At the DFT (r2SCAN) level, C substituting for Si at the coincidence interface of C54 TiSi2(001) with Ti-terminated TiN(111) (most stable site, one solute atom per 1.38 nm², matched at 7:19 surface cells, rotated by 4.2°, TiN strained by -3.1% and -3.6%, with a the shortest axis and c the longest) (remark: an idealized interface, with no sites tried inside the TiN; may not be fully relaxed; the host has moments that may be an artifact; the interface was relaxed in a higher electronic state) shows a shortest C-Si distance from the solute of 1.85 Å, a shortest C-Ti distance from the solute of 2.13 Å, an atoms-in-molecules (AIM) charge of the C solute atom of -2.39 e and a Voronoi volume of the C solute of 11.5 Å^3.